{"formula": "GeSc2SeTe3", "sg": "Imm2", "xc": "AM05", "remark": "doubtful: the gap is so narrow that the bands may be inverted", "mh* (harmonic average over directions) [m₀]": 0.401}
{"formula": "V4CN3", "sg": "Pm-3m, #221", "xc": "TPSS", "ν (Hill average)": 0.273, "longitudinal sound velocity vl (polycrystalline) [km/s]": 9.575, "transverse acoustic velocity vT in polycrystalline form [km/s]": 5.349, "Debye temperature derived from elastic moduli [K]": 860.2}
{"formula": "PtCo3Si4", "sg": "Amm2, #38", "xc": "PBEsol", "atomic volume [Å3/atom]": 11.8}
{"formula": "Mn3Ir", "sg": "P63/mmc, #194", "xc": "PBE", "atomic volume [Å3/atom]": 11.7}